At the DFT-HSE06 level, Mg2ZnCd2S2Te3 (space group Cm) (remark: doubtful: it includes the strain energy of another functional's geometry) shows an energy of mixing ΔE_mix (reference states: Mg₂Cd₃S₂Te₃ and Mg₂Zn₃S₂Te₃, both in space group Imm2) of 6.609 meV per atom.